Simulation summary

At the r2SCAN shifted to the HSE06 gap level, Na2CuHgF8 (P-1) shows a RI at 589 nm (vibration direction 47° from b) of 1.44, a n(589 nm) at 38° from the a axis of 1.90 and a refractive index at 589 nm for light polarized in a second direction, also 47° from b of 1.93. At the r2SCAN+rVV10 shifted to the HSE06 gap level, Rb2CeSe3 (C2/m, #12) shows a refractive index n for 589 nm light polarised normal to (001) of 2.73, an index of refraction along a at a wavelength of 589 nm of 3.75 and an index of refraction for b-polarized light (589 nm) of 3.78. According to r2SCAN shifted to the HSE06 gap, AlSiP3 (Pnma, #62) has an index of refraction along a at a wavelength of 589 nm of 3.87, an index of refraction for b-polarized light (589 nm) of 3.90 and a c-axis refractive index at 589 nm of 3.80. At the r2SCAN+rVV10 shifted to the HSE06 gap level, KGeH (P21/m, #11) shows an index of refraction along a at a wavelength of 589 nm of 2.29, a refractive index n for 589 nm light polarised normal to (001) of 2.70 and an index of refraction for b-polarized light (589 nm) of 4.60. At the r2SCAN+rVV10 shifted to the HSE06 gap level, TlErSnCl6 (P312) shows an ordinary-ray index of refraction at a wavelength of 589 nm of 1.98 and a c-axis refractive index at 589 nm of 1.92. According to r2SCAN+rVV10 shifted to the HSE06 gap, K2CdI2Br2 (Ama2, #40) has an index of refraction along a at a wavelength of 589 nm of 1.91, an index of refraction for b-polarized light (589 nm) of 1.84 and a c-axis refractive index at 589 nm of 1.89. At the r2SCAN+U+rVV10 shifted to the HSE06 gap level, CsFeBr4 (Pnma, #62) shows an index of refraction along a at a wavelength of 589 nm of 1.95, an index of refraction for b-polarized light (589 nm) of 1.92 and a c-axis refractive index at 589 nm of 1.94. At the r2SCAN+rVV10 shifted to the HSE06 gap level, NpI2Br (C2/m, #12) shows an index of refraction for b-polarized light (589 nm) of 2.08, a n (λ = 589 nm, E nearly ⊥ bc) of 2.09 and a refractive index (589 nm, 6° from c) of 2.38. At the r2SCAN+rVV10 shifted to the HSE06 gap level, Ag2CdGeTeSe3 (Cm, #8) shows an index of refraction for b-polarized light (589 nm) of 2.68, a n(589 nm) at 4° from the a axis of 3.27 and a n (λ = 589 nm, E nearly ⊥ ab) of 3.44. At the r2SCAN shifted to the HSE06 gap + spin-orbit coupling level, La3BiO4Se3 (Amm2, #38) shows an index of refraction along a at a wavelength of 589 nm of 4.31, an index of refraction for b-polarized light (589 nm) of 2.68 and a c-axis refractive index at 589 nm of 2.56. According to r2SCAN+U shifted to the HSE06 gap, LiCrSnCl6 (P-31c) has an ordinary-ray index of refraction at a wavelength of 589 nm of 2.21 and a c-axis refractive index at 589 nm of 2.25. According to r2SCAN+U shifted to the HSE06 gap, Co3Mn5O16 (Cm) has a refractive index (589 nm, 24° from c) of 2.84, an index of refraction for b-polarized light (589 nm) of 3.02 and a n(589 nm) at 25° from the a axis of 3.02.